Calculated properties

corundum-type Mg4Nb2O9, F atom occupying an O lattice site, Wyckoff position 6f (0.29, 0, 0.25) by HSE06 -> ε(+/0) − E_v 4.56 eV, E_c − ε(+/0) 0.71 eV, ε(0/-) − E_v 4.78 eV, E_c − ε(0/-) 0.49 eV
CdGa4P4S (space group R3m), Si on Ga's site, site 3a at 0 0 0.4 by r2SCAN with HSE06 band edges -> ε(+/0) − E_v 2.34 eV, E_c − ε(+/0) 0.02 eV
CdSbP (space group C2), vacant Sb site by r2SCAN+rVV10 with HSE06 band edges -> ε(+/0) − E_v 0.70 eV, E_c − ε(+/0) 0.01 eV
pyrite-type GeN2 (space group Pa-3), vacant Ge site by HSE06 -> ε(2-/3-) − E_v 1.25 eV, E_c − ε(2-/3-) 2.61 eV, ε(3-/4-) − E_v 1.49 eV, E_c − ε(3-/4-) 2.37 eV
wurtzite-stannite Cu2HgSiSe4, H at an interstitial site by r2SCAN with HSE06 band edges -> ε(+/-) − E_v 0.77 eV, E_c − ε(+/-) 0.28 eV
alpha-Al2O3 (space group R-3c), C on O's site next to Zr on Al's site by PBE0 (remark: C_O–Zr_Al(-2) is lower with its parts further apart; C_O–Zr_Al(-2) has rearranged away from the named sites; the host may rearrange around C_O–Zr_Al(-2); C_O–Zr_Al(-3) has rearranged away from the named sites; the host may rearrange around C_O–Zr_Al(-3)) -> ε(2-/3-) − E_v 8.44 eV
KNdS2 (space group R-3m), vacant K site by HSE06 (remark: further charges may be stable; 4f levels left out) -> ε(+/-) − E_v 0.57 eV, E_c − ε(+/-) 2.55 eV
Cu2AlBSe4 (space group I-4), N atom occupying a Se lattice site by r2SCAN with HSE06 band edges -> ε(0/-) − E_v 0.10 eV, E_c − ε(0/-) 2.54 eV
YSc2N3 (space group P-3m1), H at an interstitial site by r2SCAN with HSE06 band edges -> ε(+/0) − E_v 0.91 eV, E_c − ε(+/0) 0.00 eV
Ga2TeS2 (space group Cc), vacant Ga site, Wyckoff position 4a (0, 0.07, 0) by HSE06 (remark: further charges may be stable) -> ε(+/0) − E_v 0.65 eV, E_c − ε(+/0) 1.88 eV, ε(0/-) − E_v 0.98 eV, E_c − ε(0/-) 1.55 eV, ε(-/2-) − E_v 1.66 eV, E_c − ε(-/2-) 0.87 eV
AuInS (space group P21/c), antisite S on the In sublattice by r2SCAN with HSE06 band edges -> ε(+/0) − E_v 0.70 eV, E_c − ε(+/0) 0.69 eV, ε(0/-) − E_v 0.76 eV, E_c − ε(0/-) 0.62 eV
Mg2HgCdS4 (space group I-42m), Hg on Cd's site by r2SCAN with HSE06 band edges -> ε(2+/0) − E_v 0.25 eV, E_c − ε(2+/0) 2.33 eV
TiGeO4 (space group P21/c), interstitial Ti by HSE06 -> ε(4+/3+) − E_v 2.70 eV, E_c − ε(4+/3+) 0.52 eV
KSb (space group P21/c), H at an interstitial site by HSE06 -> ε(+/-) − E_v 0.83 eV, E_c − ε(+/-) 0.40 eV
dolomite-type MgSn(BO3)2, N atom occupying an O lattice site by r2SCAN with HSE06 band edges -> ε(0/-) − E_v 3.32 eV, E_c − ε(0/-) 2.52 eV
Cu2MgSnTe4 (space group I-42m), H at an interstitial site by r2SCAN+rVV10 with HSE06 band edges -> ε(+/-) − E_v 0.56 eV, E_c − ε(+/-) 0.37 eV